First-principles data

1. amorphous In-Zn mixed oxide with a molar In-to-Zn ratio of 5:1, In atom (bonded to 5 O; 3.60 Å from the defect) at interstitial H (charge -1; as a hydroxyl; nearest metals Zn at 2.5 Å, In at 2.6 Å, In at 2.9 Å, In at 2.9 Å and In at 3.0 Å): r²SCAN (remark: such values missed their lab check, which had only other elements; a learned potential made the glass; it may ionize in a larger cell; metals trap two of the electrons, and in HSE06 such forms are almost never as stable as charge +1) quadrupole coupling constant C_Q of ¹¹⁵In 71 MHz, quadrupolar asymmetry 0.47
2. amorphous indium gallium zinc oxide with an atomic ratio of In:Ga:Zn = 3:2:1, In atom (bonded to 6 O; 3.51 Å from the defect) at an O vacancy holding one H (charge +1; as H on metal; the missing O was bonded to 1 Ga and 3 Zn; nearest metals Ga at 1.8 Å, Zn at 2.1 Å, Zn at 2.4 Å, Zn at 2.5 Å and In at 3.2 Å): HSE06 on r²SCAN geometries (remark: such values missed their lab check, which had only other elements; a learned potential made the glass) quadrupole coupling constant C_Q of ¹¹⁵In 190 MHz
3. amorphous In-Ga mixed oxide with a molar In-to-Ga ratio of 3:1, In atom (bonded to 6 O; 2.92 Å from the defect) at interstitial H (charge +1; as a hydroxyl; nearest metals In at 2.7 Å, In at 2.7 Å, In at 2.8 Å, In at 2.9 Å and In at 3.0 Å): HSE06 on r²SCAN geometries (remark: such values missed their lab check, which had only other elements; a learned potential made the glass; includes a lasting rearrangement of the glass) quadrupole coupling constant C_Q of ¹¹⁵In 256 MHz
4. amorphous In-Zn oxide (In:Zn = 1:1), In atom (bonded to 5 O; 3.28 Å from the defect) at interstitial H (charge +1; as a hydroxyl; nearest metals Zn at 2.3 Å, Zn at 2.3 Å, Zn at 2.6 Å, Zn at 2.9 Å and In at 3.0 Å): r²SCAN (remark: such values missed their lab check, which had only other elements; a learned potential made the glass) quadrupole coupling constant C_Q of ¹¹⁵In -152 MHz, quadrupolar asymmetry 0.89
5. amorphous In-Ga mixed oxide with a molar In-to-Ga ratio of 1:2, In atom (bonded to 6 O; 3.28 Å from the defect) at interstitial H (charge -1; as a hydroxyl; nearest metals Ga at 2.4 Å, Ga at 2.5 Å, Ga at 2.7 Å, Ga at 2.8 Å and In at 3.2 Å): r²SCAN (remark: such values missed their lab check, which had only other elements; a learned potential made the glass; it may ionize in a larger cell; metals trap two of the electrons, and in HSE06 such forms are almost never as stable as charge +1) quadrupole coupling constant C_Q of ¹¹⁵In -269 MHz, quadrupolar asymmetry 0.66
6. amorphous In-Ga mixed oxide with a molar In-to-Ga ratio of 2:1, In atom (neighbours O at 2.08, 2.16, 2.20 and 2.29 Å; H at 1.73 Å; nearest metal In at 3.26 Å; 1.73 Å from the defect) at two interstitial H from a split H2 (charge 0; as one H on metal and a hydroxyl; the metals nearest to either H are In at 1.7 Å, Ga at 2.5 Å, In at 2.7 Å, In at 2.8 Å and In at 3.0 Å): LAK on r²SCAN geometries (remark: such values missed their lab check, which had only other elements; a learned potential made the glass) quadrupole coupling constant C_Q of ¹¹⁵In -450 MHz, quadrupolar asymmetry 0.34
7. amorphous In-Ga mixed oxide with a molar In-to-Ga ratio of 1:1, In atom (bonded to 6 O at 2.12 to 2.31 Å), melt-quench model no. 8, without defects: r²SCAN with semicore states (remark: such values missed their lab check, which had only other elements; a learned potential made the glass) quadrupole coupling constant C_Q of ¹¹⁵In -230 MHz
8. amorphous In-Ga-Zn oxide (In:Ga:Zn = 10:1:1), In atom (bonded to 6 O at 2.13 to 2.36 Å), defect-free, quenched sample 5: r²SCAN with semicore states (remark: such values missed their lab check, which had only other elements; a learned potential made the glass) quadrupole coupling constant C_Q of ¹¹⁵In -159 MHz
9. amorphous In-Ga-Zn oxide (In:Ga:Zn = 1:3:2), In atom (bonded to 5 O at 2.04 to 2.18 Å), defect-free, quenched sample 8: LAK on r²SCAN geometries (remark: such values missed their lab check, which had only other elements; a learned potential made the glass) quadrupole coupling constant C_Q of ¹¹⁵In -117 MHz
10. amorphous indium gallium zinc oxide with an atomic ratio of In:Ga:Zn = 3:1:1, In atom (bonded to 5 O at 2.06 to 2.18 Å), melt-quench model no. 6, without defects: LAK on r²SCAN geometries (remark: such values missed their lab check, which had only other elements; a learned potential made the glass) quadrupole coupling constant C_Q of ¹¹⁵In 108 MHz
11. amorphous indium gallium zinc oxide with an atomic ratio of In:Ga:Zn = 2:3:1, In atom (bonded to 5 O; to 6 O without the defect; 2.51 Å from the defect) at an O vacancy (charge 0; the missing O was bonded to 2 In and 1 Ga; nearest metals Ga at 1.5 Å, In at 1.7 Å, In at 2.5 Å, Ga at 2.8 Å and Zn at 3.1 Å): r²SCAN (remark: such values missed their lab check, which had only other elements; a learned potential made the glass) quadrupole coupling constant C_Q of ¹¹⁵In 207 MHz, quadrupolar asymmetry 0.69
12. amorphous indium gallium zinc oxide with an atomic ratio of In:Ga:Zn = 5:1:3, In atom (bonded to 6 O at 2.13 to 2.37 Å), melt-quench model no. 6, without defects: r²SCAN with semicore states (remark: such values missed their lab check, which had only other elements; a learned potential made the glass; the sign means little, as η is near 1) quadrupole coupling constant C_Q of ¹¹⁵In 101 MHz
13. amorphous InGaZnO4, In atom (bonded to 5 O; to 6 O without the defect; 3.03 Å from the defect) at an O vacancy with one H 3.5 Å away (charge -1; as H on metal; the missing O was bonded to 3 In and 1 Zn; the metals nearest to the vacant site are Zn at 1.5 Å, Zn at 1.7 Å, Zn at 1.8 Å, Zn at 2.4 Å and Zn at 3.2 Å): LAK on r²SCAN geometries (remark: such values missed their lab check, which had only other elements; a learned potential made the glass; metals trap two of the electrons, and in HSE06 such forms are almost never as stable as charge +1; includes a lasting rearrangement of the glass) quadrupole coupling constant C_Q of ¹¹⁵In -249 MHz
14. amorphous In-Zn oxide (In:Zn = 2:1), In atom (bonded to 5 O; to 6 O without the defect; 2.10 Å from the defect) at an O vacancy (charge +2; the missing O was bonded to 3 In; nearest metals In at 2.1 Å, In at 2.5 Å, In at 2.8 Å, Zn at 3.0 Å and Zn at 3.3 Å): LAK on r²SCAN geometries (remark: such values missed their lab check, which had only other elements; a learned potential made the glass; includes a lasting rearrangement of the glass) quadrupole coupling constant C_Q of ¹¹⁵In -210 MHz
15. amorphous indium gallium zinc oxide with an atomic ratio of In:Ga:Zn = 4:1:1, In atom (with a share of the trapped electrons; neighbours O at 2.18, 2.19, 2.23 and 2.56 Å; nearest metal In at 2.95 Å; 1.73 Å from the defect) at an O vacancy with one H 3.5 Å away (charge -1; as H on metal; the missing O was bonded to 2 In and 1 Ga; the metals nearest to the vacant site are In at 1.7 Å, In at 1.8 Å, In at 2.1 Å, In at 3.0 Å and In at 3.6 Å): LAK on r²SCAN geometries (remark: such values missed their lab check, which had only other elements; a learned potential made the glass; it may ionize in a larger cell; metals trap two of the electrons, and in HSE06 such forms are almost never as stable as charge +1) quadrupole coupling constant C_Q of ¹¹⁵In 198 MHz, quadrupolar asymmetry 0.67
16. amorphous In-Zn oxide (In:Zn = 1:3), In atom (bonded to 5 O; to 6 O without the defect; 2.55 Å from the defect) at an O vacancy (charge +2; the missing O was bonded to 1 In and 3 Zn; nearest metals Zn at 2.1 Å, Zn at 2.1 Å, In at 2.5 Å, Zn at 2.8 Å and In at 3.3 Å): LAK on r²SCAN geometries (remark: such values missed their lab check, which had only other elements; a learned potential made the glass) quadrupole coupling constant C_Q of ¹¹⁵In -268 MHz
17. amorphous indium gallium zinc oxide with an atomic ratio of In:Ga:Zn = 5:1:6, In atom (bonded to 7 O at 2.20 to 2.52 Å), melt-quench model no. 7, without defects: LAK on r²SCAN geometries (remark: such values missed their lab check, which had only other elements; a learned potential made the glass) quadrupole coupling constant C_Q of ¹¹⁵In 136 MHz
18. non-crystalline In2O3, In atom (bonded to 6 O; 3.35 Å from the defect) at an O vacancy holding two H (charge 0; as two H on metals; the missing O was bonded to 3 In; nearest metals In at 2.2 Å, In at 2.3 Å, In at 2.4 Å, In at 3.2 Å and In at 3.2 Å): LAK on r²SCAN geometries (remark: such values missed their lab check, which had only other elements; a learned potential made the glass) quadrupole coupling constant C_Q of ¹¹⁵In -142 MHz
19. amorphous In-Zn oxide (In:Zn = 1:2), In atom (bonded to 5 O; 3.86 Å from the defect) at an O vacancy with one H 2.6 Å away (charge -1; as H on metal; the missing O was bonded to 2 In and 1 Zn; the metals nearest to the vacant site are Zn at 1.7 Å, In at 1.7 Å, In at 1.9 Å, In at 3.2 Å and Zn at 3.7 Å): r²SCAN (remark: such values missed their lab check, which had only other elements; a learned potential made the glass; metals trap two of the electrons, and in HSE06 such forms are almost never as stable as charge +1) quadrupole coupling constant C_Q of ¹¹⁵In 189 MHz, quadrupolar asymmetry 0.43
20. amorphous In-Ga-Zn oxide (In:Ga:Zn = 1:2:1), In atom (bonded to 5 O and 1 H; to 5 O without the defect; 2.00 Å from the defect) at an O vacancy holding one H (charge +1; as H on metal; the missing O was bonded to 1 In and 2 Ga; nearest metals Ga at 1.9 Å, In at 2.1 Å, Ga at 2.4 Å, Zn at 2.8 Å and In at 3.6 Å): LAK on r²SCAN geometries (remark: such values missed their lab check, which had only other elements; a learned potential made the glass) quadrupole coupling constant C_Q of ¹¹⁵In -313 MHz
21. amorphous indium gallium zinc oxide with an atomic ratio of In:Ga:Zn = 2:1:1, In atom (bonded to 5 O and 1 H; to 5 O without the defect; 1.98 Å from the defect) at an O vacancy holding one H (charge -1; as H on metal; the missing O was bonded to 1 In, 1 Ga and 1 Zn; nearest metals Ga at 1.5 Å, In at 1.8 Å, Zn at 2.1 Å, In at 3.6 Å and In at 3.6 Å): LAK on r²SCAN geometries (remark: such values missed their lab check, which had only other elements; a learned potential made the glass; it may ionize in a larger cell; metals trap two of the electrons, and in HSE06 such forms are almost never as stable as charge +1) quadrupole coupling constant C_Q of ¹¹⁵In 211 MHz